Q: What does r2SCAN+U give for Ti2GeO3 in P4/mmm, No. 123 (remark: the magnetic order is undecided)?
A: The magnetic moment is 0.00 μ_B/atom.

Q: What does vdW-DF-cx give for lead dioxide in P-3m1, No. 164?
A: The magnetic moment is 0.00 μ_B/atom.